r2SCAN+U gives PuPdSr<sub>2</sub>O<sub>6</sub> [R-3, rhombohedral] a nearest neighbours (Pd–O) of 2.01 Å, a nearest neighbours (Pu–O) of 2.18 Å and a nearest neighbours (Sr–O) of 2.53 Å.

r2SCAN+U predicts that Sr3MnFeO7 [I4mm] has a shear modulus of 88.4 GPa, a Young's modulus of 220 GPa, a Poisson ratio of 0.25, a density of 5.48 g/cm³, a hydrostatic bulk modulus of 145 GPa and a universal anisotropy index of 0.05.